DFT results

Y5Ni6 (Cmmm) by r2SCAN meta-GGA -> states at the Fermi level 0.71 per eV per atom